DFT results

## InGa4AlN6 in P3
PBEsol results
harmonic mean of the directional hole effective masses: 0.428 mₑ

## GeRhTe3 in R-3, 2D form, 3 layers
rVV10 results
electron affinity: 4.8 eV

## Mn2FePt4Ni4 in Immm
r2SCAN results
net magnetization: 1.4 μB per atom

## Pb4Sn3S6Se in Cm
r2SCAN results
calculated widest DOS gap near the Fermi level EF: 0.673 eV
calculated HOMO-LUMO gap: 0.673 eV